Q: What does r2SCAN+D3(BJ)-ATM give for the (100) surface of VCu2 (space group I4/mmm) (8.8 Å film)?
A: The workfunction is 4.32 eV.